Simulation summary

Co (0001), bare, reaction Mo(NtBu)2(NMe2)2 → Mo(NtBu)(NMe2)2* + NtBu* (Mo(NtBu)2(NMe2)2 = bis(tert-butylimido)bis(dimethylamido)molybdenum), lateral cell area: 1.47 nm² by r2SCAN+rVV10 -> Bader charge of the reacting Co atom at the transition state 0.26 e, Bader charge of the reacting Mo atom at the transition state 1.64 e, Bader charge of the reacting N atom at the transition state -1.18 e